DFT results

Task: estimate the MACE-MPA-0 (machine-learned potential) result for Cs2K3NaI6 (space group Cm, no. 8).
Answer: volume 48.1 Å³ per atom

Q: What does r2SCAN+SOC give for a (001) slab of Ti2NbIn (space group Cmcm, no. 63) (4.7 Å film) (remark: doubtful: it includes the strain energy of another functional's geometry)?
A: The γ_surf is 1.75 J/m^2.

Q: What does LAK give for In5GaAs4Sb2 (space group P3m1, no. 156)?
A: The computed ε(lowest unoccupied) − ε(highest occupied) is 0.000 eV.

Task: estimate the DFT (PBEsol) result for YPtPdIn (space group F-43m, no. 216).
Answer: DOS within ~0.2 eV of EF 0.473 states/eV per atom, ⟨vF⟩ 7.083 10⁵ m/s, polycrystalline shear modulus in the Voigt-Reuss-Hill approximation 31.49 GPa, E_VRH 87.40 GPa, elastic tensor component C11 155.1 GPa and elastic tensor component C12 117.2 GPa